With PBE0, we obtain for GaNaTe₂ (P4̄m2) ((001) biaxial strain, ε = +1%) a strong optical absorption onset E_onset at 10 μm⁻¹ of 3.443 eV, an optical reflectance for 589 nm light of 19.20 %, a refractive index n (λ = 589 nm) of 2.555, an extinction coefficient k at 589 nm of 0.104, a refractive index n (λ = 193 nm) of 2.448 and an extinction coefficient k at 193 nm of 1.613. Calculations on BaPb₂Te₃ (P3̄m1) ((0001) biaxial strain, ε = +0.5%) with DD-r2SCANH yield a strong optical absorption onset E_onset at 10 μm⁻¹ of 2.360 eV, an optical reflectance for 589 nm light of 39.11 %, a refractive index n (λ = 589 nm) of 4.337, an extinction coefficient k at 589 nm of 0.079, a refractive index n (λ = 193 nm) of 0.904 and an extinction coefficient k at 193 nm of 1.218. With DFT-HSE06, we obtain for AlB₂Ga₂N₅ (Imm2) (shear strain of +5.4% between the [010] and [001] directions) a strong optical absorption onset E_onset at 10 μm⁻¹ of 5.489 eV, an optical reflectance for 589 nm light of 13.93 %, a refractive index n (λ = 589 nm) of 2.191, an extinction coefficient k at 589 nm of 0.000, a refractive index n (λ = 193 nm) of 2.681 and an extinction coefficient k at 193 nm of 0.364. With DFT-PBEsol, we obtain for Cd₂MgO₅Zn₂ (I4̄m2) ((001) biaxial strain, ε = -1.6%) a strong optical absorption onset E_onset at 10 μm⁻¹ of 2.136 eV, an optical reflectance for 589 nm light of 14.46 %, a refractive index n (λ = 589 nm) of 2.097, an extinction coefficient k at 589 nm of 0.463, a refractive index n (λ = 193 nm) of 2.020 and an extinction coefficient k at 193 nm of 0.602. With DFT-HSE06, we obtain for IrLa₆O₁₂ (R3̄) (remark: doubtful: the run may have ended in a false, metastable or unconverged electronic or spin state) a strong optical absorption onset E_onset at 10 μm⁻¹ of 1.614 eV, an optical reflectance for 589 nm light of 19.76 %, a refractive index n (λ = 589 nm) of 1.961, an extinction coefficient k at 589 nm of 1.004, a refractive index n (λ = 193 nm) of 2.443 and an extinction coefficient k at 193 nm of 0.921. Measurements on unstrained HgSe (F-43m) find a refractive index of 3.46 (at 589 nm). Calculations on cinnabar-type HgSe (shear strain of +3.6% between the [112̄0] and [11̄00] directions) with DFT (LDA) yield a strong optical absorption onset E_onset at 10 μm⁻¹ of 1.886 eV, an optical reflectance for 589 nm light of 46.62 %, a refractive index n (λ = 589 nm) of 4.925, an extinction coefficient k at 589 nm of 1.343, a refractive index n (λ = 193 nm) of 1.147 and an extinction coefficient k at 193 nm of 1.615. Calculations on chalcopyrite As₂MgSi ((100) biaxial strain, ε = -4.5%) with r2SCAN0 yield a strong optical absorption onset E_onset at 10 μm⁻¹ of 3.626 eV, an optical reflectance for 589 nm light of 24.29 %, a refractive index n (λ = 589 nm) of 2.944, an extinction coefficient k at 589 nm of 0.000, a refractive index n (λ = 193 nm) of 2.569 and an extinction coefficient k at 193 nm of 2.860. When unstrained CaO3Zr (orthorhombic perovskite, Pnma) is measured, the refractive index is 2.05 (at 589 nm, least principal value). With CAM-B3LYP, we obtain for orthorhombic CaO₃Zr (Pnma) (+1.6% strain applied along the [010] axis) a strong optical absorption onset E_onset at 10 μm⁻¹ of 9.104 eV, an optical reflectance for 589 nm light of 8.234 %, a refractive index n (λ = 589 nm) of 1.805, an extinction coefficient k at 589 nm of 0.000, a refractive index n (λ = 193 nm) of 1.981 and an extinction coefficient k at 193 nm of 0.000. Calculations on Ag₃NbSe₃Te (R3m) with DFT-HSE06 yield a strong optical absorption onset E_onset at 10 μm⁻¹ of 2.758 eV, an optical reflectance for 589 nm light of 20.72 %, a refractive index n (λ = 589 nm) of 2.671, an extinction coefficient k at 589 nm of 0.000, a refractive index n (λ = 193 nm) of 1.663 and an extinction coefficient k at 193 nm of 1.025. Calculations on B3 MgTe with DFT (LDA) yield a strong optical absorption onset E_onset at 10 μm⁻¹ of 3.434 eV, an optical reflectance for 589 nm light of 22.09 %, a refractive index n (λ = 589 nm) of 2.774, an extinction coefficient k at 589 nm of 0.000, a refractive index n (λ = 193 nm) of 1.411 and an extinction coefficient k at 193 nm of 2.526. With DFT-r2SCAN, we obtain for Bi₂PbS₄ (Cmcm) a strong optical absorption onset E_onset at 10 μm⁻¹ of 1.887 eV, an optical reflectance for 589 nm light of 45.06 %, a refractive index n (λ = 589 nm) of 4.923, a refractive index n (λ = 193 nm) of 0.971 and an extinction coefficient k at 193 nm of 1.803. With rVV10, we obtain for C₅H₃BrN₂O₂ (P1) (under 4 GPa) a strong optical absorption onset E_onset at 10 μm⁻¹ of 1.903 eV, an optical reflectance for 589 nm light of 23.31 %, a refractive index n (λ = 589 nm) of 2.591, an extinction coefficient k at 589 nm of 0.787, a refractive index n (λ = 193 nm) of 1.240 and an extinction coefficient k at 193 nm of 0.847. Calculations on Ba₂O₅Y₂ (C2/m) with DFT-r2SCAN yield a strong optical absorption onset E_onset at 10 μm⁻¹ of 4.985 eV, an optical reflectance for 589 nm light of 11.78 %, a refractive index n (λ = 589 nm) of 2.045, an extinction coefficient k at 589 nm of 0.000, a refractive index n (λ = 193 nm) of 2.561 and an extinction coefficient k at 193 nm of 0.688. With GW (G0W0 from r2SCAN), we obtain for pyrite-type GeN₂ (-1% strain applied along the [111] axis) a strong optical absorption onset E_onset at 10 μm⁻¹ of 5.116 eV, an optical reflectance for 589 nm light of 17.62 %, a refractive index n (λ = 589 nm) of 2.447, an extinction coefficient k at 589 nm of 0.000, a refractive index n (λ = 193 nm) of 3.078 and an extinction coefficient k at 193 nm of 0.441. With r2SCAN-L, we obtain for CH6N3O4Re (P-1) a strong optical absorption onset E_onset at 10 μm⁻¹ of 4.265 eV, an optical reflectance for 589 nm light of 10.85 %, a refractive index n (λ = 589 nm) of 1.982, an extinction coefficient k at 589 nm of 0.000, a refractive index n (λ = 193 nm) of 2.119 and an extinction coefficient k at 193 nm of 1.103. Calculations on Al₂AsBN₂ (P3m1) with DFT-PBEsol yield a strong optical absorption onset E_onset at 10 μm⁻¹ of 3.241 eV, an optical reflectance for 589 nm light of 23.31 %, a refractive index n (λ = 589 nm) of 2.867, an extinction coefficient k at 589 nm of 0.031, a refractive index n (λ = 193 nm) of 2.729 and an extinction coefficient k at 193 nm of 1.622.